fluorinated wurtzite ZnO(10-10) with 11.9 F per nm², F atom (bonded to Zn of the surface) of reacted ClF3 (split into ClF2 (on O and Zn) and F (on Zn)), coverage 0.75 per nm² by HSE06 ΔSCF on r2SCAN+rVV10 geometries (remark: not checked against measurements; the surface is metastable, as it has a lower form; other products may be lower) → F 1s binding energy shift with respect to the mean F bonded to Cl in the free ClF3 molecule (3 atoms) -2.97 eV
bare (110) face of GaAs, F atom (bonded to W; one of 6 alike) of intact adsorbed WF6, coverage 0.74 per nm² by PBEsol ΔSCF on r2SCAN+rVV10 geometries (remark: not checked against measurements; less sure, as electrons probably drifted into a level that the hole pulls down) → F 1s core-level shift (CLS) from the line of F bound to W in gas-phase WF6 -3.30 eV
Si0.5Ge0.5(100) surface with OH bound to the Si atom and H to the Ge atom of each dimer, on alternating sides of the row, F atom (in F2N; bonded to N; accepting an H bond from O; one of 2 alike) of reacted NF3 (split into F2N (on Ge) and F (on Si)), coverage 0.82 per nm² by PBEsol ΔSCF on r2SCAN+rVV10 geometries (remark: not checked against measurements; one random arrangement of the alloy; other products may be lower; less sure, as electrons probably drifted into a level that the hole pulls down) → F 1s core-level shift (CLS) from the line of F bound to N in gas-phase NF3 -4.43 eV
hafnon (hafnium orthosilicate), Al replacing Si paired with F replacing O, charge 0, atom: F with 1 Al at 1.76 Å and 2 Hf at 2.18 to 2.43 Å, part of the defect by r2SCAN ΔSCF (remark: such values missed their lab check, which had only other elements) → F 1s core-level binding energy shift relative to substitutional F on the O site in charge state +1 -1.15 eV, F 1s BE shift due to initial-state effects, relative to the F-on-O defect at q = +1 -1.16 eV, final-state screening term in ΔE_B(F 1s) relative to F_O(q = +1) 0.01 eV
amorphous Si2N2O with 1.7 NH2, 3.4 OH and 3.4 NH per nm², F atom (in C2HF3O2; bonded to C; one of 3 alike) of reacted CF3COOH (inserted into a surface Si-N bond), coverage 0.85 per nm² by r2SCAN ΔSCF on r2SCAN+rVV10 geometries (remark: not checked against measurements; one small patch, and a learned potential made the glass; the surface is metastable, as it has a lower form; other products may be lower) → F 1s core-level shift (CLS) from the line of F bound to C in gas-phase CF3COOH -1.45 eV, F 1s CLS in the initial-state approximation, relative to F bonded to C in isolated CF3COOH molecules -0.45 eV, final-state component ΔE_final of the F 1s shift from F bonded to C in CF3COOH gas -1.00 eV
bare (0001) face of beta-Si3N4, F atom (bonded to C; F-C 1.33 Å; one of 6 alike) of intact adsorbed octafluorocyclobutane, coverage 0.67 per nm² by HSE06 ΔSCF on r2SCAN+rVV10 geometries (remark: not checked against measurements; the surface is metastable, as it has a lower form; at best metastable, as a reacted form is lower; less sure, as electrons probably drifted into a level that the hole pulls down) → F 1s core-level shift (CLS) from the line of F bound to C in gas-phase C4F8 -0.09 eV
rhombohedral lanthanum aluminum oxide, F replacing O paired with a La monovacancy, charge -2, atom: F with 2 Al at 1.98 Å and 3 La at 2.70 to 2.93 Å, part of the defect by PBEsol ΔSCF on r2SCAN geometries (remark: such values missed their lab check, which had only other elements) → F 1s core-level binding energy shift relative to substitutional F on the O site in charge state +1 -0.72 eV
m-zirconium oxide, Ga replacing Zr paired with an interstitial F atom, charge -2, on the O site with 3 Zr at 2.05 to 2.16 Å, atom: F with 3 Zr at 2.17 to 2.46 Å, 7 O at 2.38 to 2.80 Å and 1 Ga at 2.69 Å, part of the defect by HSE06 ΔSCF on r2SCAN geometries (remark: such values missed their lab check, which had only other elements) → F 1s core-level binding energy shift relative to substitutional F on the O site in charge state +1 -1.91 eV
pristine bixbyite-type In2O3(111), F atom (in ClF; bonded to Cl) of reacted ClF3 (split into ClF2 (on In and O) and F (on In)), coverage 0.56 per nm² by r2SCAN ΔSCF on r2SCAN+rVV10 geometries (remark: not checked against measurements; other products may be lower; less sure, as electrons probably drifted into a level that the hole pulls down) → F 1s binding energy shift with respect to the mean F bonded to Cl in the free ClF3 molecule (3 atoms) -2.67 eV, final-state effect on the F 1s BE shift, referenced to F bonded to Cl in the gas-phase ClF3 molecule (average of 3 such atoms) -2.12 eV
m-hafnium dioxide, Ca replacing Hf paired with F replacing O, charge -1, on the O site with 3 Hf at 2.04 to 2.14 Å, atom: F with 2 Hf at 2.09 to 2.21 Å, 1 Ca at 2.24 Å and 2 O at 2.47 to 2.62 Å, part of the defect by r2SCAN ΔSCF (remark: such values missed their lab check, which had only other elements) → F 1s core-level binding energy shift relative to substitutional F on the O site in charge state +1 -0.81 eV, F 1s BE shift due to initial-state effects, relative to the F-on-O defect at q = +1 -0.91 eV, final-state screening term in ΔE_B(F 1s) relative to F_O(q = +1) 0.10 eV
4H-SiC(0001) surface with one OH bonded to each topmost Si atom, F atom (in F5W; bonded to W; accepting an H bond from O; one of 4 alike) of the adsorbed product of the step O-H* + WF6 → O-WF5* + HF, coverage 1.02 per nm² by PBEsol ΔSCF on r2SCAN+rVV10 geometries (remark: not checked against measurements; an idealized termination; the product may have lower forms; less sure, as electrons probably drifted into a level that the hole pulls down) → F 1s core-level shift (CLS) from the line of F bound to W in gas-phase WF6 -2.53 eV
bare (100) face of MgO, F atom (bonded to 5 Mg of the surface) of the adsorbed product of the step WF6 → WF5* + F*, coverage 0.71 per nm² by HSE06 ΔSCF on r2SCAN+rVV10 geometries (remark: not checked against measurements; the product may have lower forms) → F 1s core-level shift (CLS) from the line of F bound to W in gas-phase WF6 -3.36 eV